HLE16 gives Ba3As2S8 (P-3m1, trigonal) (+1.5% biaxial strain in the (0001) plane) a median energy of the optical transitions of 6.497 eV. PBEsol predicts that rhombohedral AgBiSe2 (R-3m) (at 1.5 GPa) has a median energy of the optical transitions of 2.120 eV. mBJ predicts that elemental silicon (P4_2/mnm, tetragonal) has a median energy of the optical transitions of 4.607 eV. optB86b-vdW predicts that MgPbSrH6 (P3m1, trigonal) has a median energy of the optical transitions of 4.308 eV. MS1 gives SrBi2O6 (P-31m) (+2% uniaxial strain along [11-20]) a median energy of the optical transitions of 6.992 eV, an energy relative to the unstrained cell of 2.124 meV/atom and a uniaxial stress, positive in tension of 2.236 GPa. r2SCAN predicts that Ga3InPSb3 (Amm2, orthorhombic) (-3% biaxial strain in the (100) plane) has a median energy of the optical transitions of 3.637 eV, an energy relative to the unstrained cell of 20.13 meV/atom and a mean in-plane stress, positive in tension of -3.849 GPa. MVS predicts that α-vanadia (Pmmn, orthorhombic) has a median energy of the optical transitions of 6.178 eV. r2SCAN predicts that Sr4GeSeBr2 (P2/m, monoclinic) (on the lattice of Sr4GeSeI2) has a median energy of the optical transitions of 3.138 eV. PBEsol predicts that KCN (Cc) (at 1.5 GPa) has a median energy of the optical transitions of 9.965 eV. G0W0+BSE gives 4H-zinc(II) sulfide (P6_3mc, hexagonal) a median energy of the optical transitions of 6.236 eV. DD-r2SCANH predicts that FeKF6 (R-3, rhombohedral) (remark: doubtful: the result may have an error that comes from the set-up or the analysis) has a median energy of the optical transitions of 9.043 eV. HSE06 predicts that cubic inverse perovskite Ca3GeO (+1% biaxial strain in the (001) plane) (remark: doubtful) has a median energy of the optical transitions of 3.518 eV.